Simulation summary

We ran CCSD(T)//ωB97X-D3(BJ) on the gas-phase oxidative addition RhCp + H2O → RhHCp(OH) (remark: the same calculation in ωB97M-V missed its lab check on transition metals' reaction enthalpies) and found that its ΔrH(298 K) is -125.5 kJ mol⁻¹.